First-principles data

r²SCAN+U+rVV10 gives Br1 Cl2 Cr1 Cs1 (P4/mbm) a maximum on-site magnetic moment of 3.48 μB, a saturation magnetization of 0.34 T and a ferromagnetic stabilization energy relative to the lowest competing magnetic order of 14 meV per magnetic atom.
DFT (r2SCAN) gives Ag1 Cs2 Cu1 F5 (I4mm) a maximum on-site magnetic moment of 0.72 μB, a saturation magnetization of 0.00 T and a ferromagnetic stabilization energy relative to the lowest competing magnetic order of -13 meV per magnetic atom.
r²SCAN+U predicts that Cr1 Na2 O4 Ti1 (C2/m) (remark: the magnetic order is undecided) has a maximum on-site magnetic moment of 2.44 μB, a saturation magnetization of 0.28 T and a ferromagnetic stabilization energy relative to the lowest competing magnetic order of -26 meV per magnetic atom.
DFT (r2SCAN) predicts that Al4 Eu1 Mo2 (I4/mmm) has a maximum on-site magnetic moment of 6.66 μB, a saturation magnetization of 0.62 T, an absolute value of the spin polarization at EF of 29 % and a ferromagnetic stabilization energy relative to the lowest competing magnetic order of 22 meV per magnetic atom.